formula & theory & remark & electron barrier [eV] & hole barrier [eV] & experiment \\
\hline
P63/mmc C(0001) on P63/m Si3N4(0001), fit 2 & r²SCAN+rVV10 with HSE06 band edges & this method failed a lab check: a barrier's change between two metals on one substrate & 3.93 & 1.86 & the interface of C with Si3N4: valence band offset 2.7 eV (C's edge is the higher, film, C is epitaxial graphene on 6H-SiC, XPS) \\
Fm-3m Rh(111) on R-3c Al2O3(0001) & r²SCAN+rVV10 with HSE06 band edges & this method failed a lab check: a barrier's change between two metals on one substrate & 4.39 & 3.81 & - \\